At the r2SCAN level, La2MgY (P4mm, No. 99) (ε_biax = +0.8% in the (001) plane) (remark: without LO-TO splitting) shows a highest phonon wavenumber at q = 0 (without LO–TO splitting) of 208 cm-1.
At the PBEsol level, ordered Mg0.25Zn0.75Se (P-4m2, No. 115) (at the lattice parameters of MgZn3S4) (remark: without LO-TO splitting) shows a highest phonon wavenumber at q = 0 (without LO–TO splitting) of 396 cm-1.
According to r2SCAN+D3(BJ), ordered In0.5Ga0.5Se (P3m1, No. 156) (0.5 GPa) (remark: without LO-TO splitting) has a highest phonon wavenumber at q = 0 (without LO–TO splitting) of 273 cm-1.
According to PET-OMat-S+D3(BJ) (machine-learned potential), HfZrS3Se (Pm) (remark: without LO-TO splitting) has a highest phonon wavenumber at q = 0 (without LO–TO splitting) of 319 cm-1.
According to PBEsol, Mg2CdZnO4 (I-42m) (+2.4% biaxial strain in the (001) plane) (remark: without LO-TO splitting) has a highest phonon wavenumber at q = 0 (without LO–TO splitting) of 514 cm-1.
According to PBEsol, beta-BeO (+2% [110] uniaxial strain, lateral dimensions fixed) (remark: without LO-TO splitting) has a highest phonon wavenumber at q = 0 (without LO–TO splitting) of 957 cm-1. When unstrained BeO (bromellite, P63mc) is measured, the highest zone-centre phonon is 1097 cm⁻¹ (Raman).
According to HSE06, ordered In0.75Al0.25As (R3m, No. 160) (remark: without LO-TO splitting) has a highest phonon wavenumber at q = 0 (without LO–TO splitting) of 361 cm-1.
At the HSE06 level, TiVW (I4mm, No. 107) (remark: without LO-TO splitting) shows a highest phonon wavenumber at q = 0 (without LO–TO splitting) of 305 cm-1.